Computed values

formula  space group  theory  result
ZrHg3  Pm-3m, No. 221  DFT-r2SCAN  unscreened Drude plasma frequency ħω_p 4.77 eV; lowest volume plasmon energy Ep 11.82 eV; percentage of solar radiation absorbed by an opaque slab 42 %; T_vis of a 10 nm film 18 %; ⟨ε2^inter⟩ (800–2500 nm) 24
Pt2Cu  Cmcm, No. 63  DFT-r2SCAN  unscreened Drude plasma frequency ħω_p 4.88 eV; lowest of the three principal unscreened plasma energies 3.87 eV; −ε′/ε″ (633 nm) 0.74; percentage of solar radiation absorbed by an opaque slab 28 %; T_vis of a 10 nm film 17 %; spectral width of the hyperbolic regime 0.00 eV